H-occupied O vacancy in amorphous In-Si oxide with In:Si = 14:1, Fermi level at the conduction band minimum, against ½O2 and ½H2 by HISS (remark: a learned potential made the glass; not checked against measurements) → standard deviation over sites of the formation energy (charge +1) 0.52 eV